Calculated properties

HSE06 predicts that a Se-on-O substitution in zinc oxide (charge +1, spin 1/2, about C1 symmetry, nucleus: Zn with 3 O at 1.93 to 1.95 Å and 1 Se at 2.39 Å, 2.39 Å from the atom with the most spin) has a ⁶⁷Zn electric quadrupole coupling e²qQ/h of 30.2 MHz, an electric field gradient asymmetry parameter of 0.37, an integrated spin magnetization in the atom's Voronoi volume of 0.023 electrons, a s-orbital spin population in the atom's PAW sphere of -0.003 electrons, an integrated p spin density inside the atomic PAW sphere of 0.003 electrons and a d-orbital spin population in the atom's PAW sphere of 0.015 electrons.
PBEsol on HSE06 geometries predicts that the complex formed by Zn on the Ga site and an interstitial H atom in IGZO [#10] (Ga and Zn ordered in rows, charge +1, spin 1/2, about C1 symmetry, nucleus: Zn with 5 O at 1.93 to 2.17 Å, part of the defect, 2.06 Å from the atom with the most spin) has a ⁶⁷Zn electric quadrupole coupling e²qQ/h of 14.5 MHz and an integrated spin magnetization in the atom's Voronoi volume of 0.007 electrons.